Computed values

## wurtzite GaN (P63mc), Be on Ga's site next to Mg on Ga's site, charge -1, spin 1/2, about C1 symmetry, nucleus: Ga with 4 N at 1.94 to 1.96 Å, 3.43 Å from the atom with the most spin
PBEsol on HSE06 geometries results
remark: the isotropic part lacks core polarization
isotropic ⁶⁹Ga hyperfine coupling a: -23.3 MHz
axial ⁶⁹Ga hyperfine coupling b (A∥ = a + 2b): 0.66 MHz

## aqueous Si(OH)₃-CH₂SiH₃ + H2O reaction (Si–C cleavage, cluster model of SiC or SiCO), 6 further explicit waters, in pure water, associative path
ωB97M-V/C-PCM//B3LYP-D4 results
remark: this method missed its lab check; the change with temperature is unreliable
log10 of the Eyring rate per bond in s⁻¹ (80 °C, in pure water): -16.2
log10 of the Eyring rate per bond in s⁻¹ (160 °C, in pure water): -12.8

## amorphous InGaZnO₄ with a surface OH density of 6.9 nm⁻², band of the bend of OH bonded to Ga and In (the lower in wavenumber of 2 such; one mode per cell) at the reacting site before the step O-H* + O-SiH3* → (O)2SiH2* + H2 (earlier: SiH3(NiPr2) binds at O-H and loses NiPr2 as HNiPr2), 1.2 nm² cell
DFT (PBEsol) results
remark: such values missed their lab check in r2SCAN+rVV10; one small patch, and a learned potential made the glass; less sure, as it couples to atoms that were held
harmonic wavenumber: 413 cm-1

## wurtzite AlN (P6₃mc, No. 186), B–vacancy complex (B_{Al}–V_{N}), charge 0, spin 1/2, about Cs symmetry, nucleus: Al with 4 N at 1.88 to 1.94 Å, 3.01 Å from the atom with the most spin
HSE06 hybrid DFT results
remark: the isotropic part lacks core polarization
isotropic ²⁷Al hyperfine coupling a: 15.7 MHz
axial ²⁷Al hyperfine coupling b (A∥ = a + 2b): 0.90 MHz